* α-cristobalite SiO2(101) surface with 4.9 single silanol groups per nm², band of the symmetric N-C stretch of CH3 bonded to N (3 modes per cell) at the reacting site after the step Mg-O-H* + Hf(NMe2)4 → Mg-O-Hf(NMe2)3* + HNMe2 (earlier: MgCp2 binds at O-H and loses Cp as CpH, then H2O replaces the grafted group's Cp with OH, releasing CpH), simulation cell of 1.6 nm²: r²SCAN+rVV10 (remark: the product may have lower forms) ⟨d⟩ of the stretching bonds 1.456 angstrom, Cartesian IFC between the bonded atoms in the bond direction 19.9 eV/Å², share of the assigned vibration in the band 74 %
* Ru(0001), with a quarter layer of O in hcp hollows (2×2), band of the antisymmetric C-H stretch of CH3 bonded to N (the 2nd highest in wavenumber of 3 such; 2 modes per cell) at the reacting site after the step Hf(NMe2)4 → Hf(NMe2)3* + NMe2*, 1.0 nm² cell: r²SCAN+rVV10 (remark: the product may have lower forms) ⟨d⟩ of the stretching bonds 1.100 angstrom, Cartesian IFC between the bonded atoms in the bond direction 27.7 eV/Å²